Simulation summary

CaNbO₃(OH) (P2₁, no. 4)
functional: DFT (PBEsol)
largest longitudinal piezoelectric stress coefficient: 4.13 C/m²
largest longitudinal piezoelectric strain coefficient: 60.9 pC/N
largest longitudinal piezoelectric voltage coefficient: 106.3 mV m/N
largest piezoelectric shear coefficient: 145.7 pC/N
hydrostatic piezoelectric coefficient: 9.9 pC/N
largest coupling of a longitudinal thickness vibration: 31.3 %